Computed values

TaC [P63/mmc]; isotropic Eliashberg theory in PBEsol; superconducting temperature by isotropic Eliashberg theory 0.0 K; vs observed: TaC (face-centred cubic, Fm-3m): superconducting temperature = 10 K
F6 Na1 P1 [#1]; r2SCAN, on the structure from r2SCAN+rVV10, of the electrons alone, at long wavelengths; refractive index in r2SCAN 1.276; birefringence in r2SCAN 0.014
Ba2 Hf1 O6 Sb1 [#160], gap: G0W0, wavelength: 589, thickness: 500; r2SCAN with independent particles and G0W0's gap, where absorption reaches 1 per μm (remark: by direct transitions alone, 0.04 eV above the indirect gap); photon energy at which absorption reaches 1 per μm 3.91 eV
Cl1 H2 I1 Sr2 [#99]; crystal optics for second-harmonic generation (r2SCAN's bands, shifted to HSE06's gap); birefringence at 1064 nm 0.014
Au1 In1 Mg1 [#216]; PBEsol; formation energy -0.41 eV/atom
La2V2C3 [C2/m]; r2SCAN; formation energy -0.42 eV/atom
CaNH [R3m]; r2SCAN+rVV10; volume 11.1 Å³/atom
Ac1 Ge2 Tc4 [#65]; PBEsol; logarithmic mean energy of the phonons that couple 18.3 meV; London penetration depth without defects 80 nm; coherence length without defects 301 nm; spread of the superconducting gap over the Fermi surface 59 %; product of λ and the phonons' mean square energy 215 meV²
LiZr2Te3 [R3m]; HSE06; volume 24.2 Å³/atom
nitronium nitrate (N2O5); HSE06; calculated least direct gap 3.32 eV
H1 Na2 Rb1 Se2 [#107]; PBE; net magnetic moment 0.00 μB/atom
La4Bi2S9 [Pnma]; r2SCAN+rVV10; static dielectric constant 26.2